Q: What does r²SCAN give for a Ga atom (bonded to 5 O; 3.77 Å from the defect) at an O vacancy (charge 0; the missing O was bonded to 1 In and 2 Ga; nearest metals Ga at 1.5 Å, In at 1.8 Å, Ga at 2.3 Å, Ga at 3.2 Å and Ga at 3.4 Å) in amorphous ternary oxide containing indium and gallium in a mole ratio of 1 to 5 (remark: such values missed their lab check; a learned potential made the glass)?
A: The quadrupole coupling C_Q of ⁷¹Ga is 16.3 MHz and the field-gradient asymmetry η is 0.31.

Task: estimate the HSE06 on r2SCAN geometries result for a Ga atom (bonded to 5 O; to 4 O without the defect; 2.41 Å from the defect) at interstitial H (charge -1; as a hydroxyl; nearest metals Ga at 2.4 Å, Zn at 2.5 Å, Zn at 3.1 Å, Ga at 3.1 Å and Zn at 3.2 Å) in amorphous ternary oxide containing gallium and zinc in a mole ratio of 2 to 1 (remark: such values missed their lab check; a learned potential made the glass; it may ionize in a larger cell; metals trap two of the electrons).
Answer: quadrupole coupling C_Q of ⁷¹Ga 14.5 MHz

Task: estimate the LAK on r2SCAN geometries result for a Ga atom (bonded to 4 O at 1.79 to 1.88 Å) (the higher in coupling of 2 such) in amorphous ternary oxide containing gallium and zinc in a mole ratio of 5 to 1 (pristine structure from quench run 8) (remark: such values missed their lab check; a learned potential made the glass).
Answer: quadrupole coupling C_Q of ⁷¹Ga -18.4 MHz